DFT results

Calculations on a 6-layer stack of BN in Ab Bc Ab Bc Ca Ab stacking (sites lettered from the bottom, anions in capitals) with HSE06 on r2SCAN+rVV10 geometries (remark: not checked against measurements) yield a fraction of the VBM probability density in layer 6 from the bottom of 0.00 %, a vacuum-aligned CBM at M (top-side vacuum reference) of -0.863 eV, a fraction of the CBM probability density in layer 1 from the bottom of 0.00 %, a fraction of the CBM probability density in layer 2 from the bottom of 1 %, a fraction of the CBM probability density in layer 3 from the bottom of 8 % and a fraction of the CBM probability density in layer 4 from the bottom of 23 %.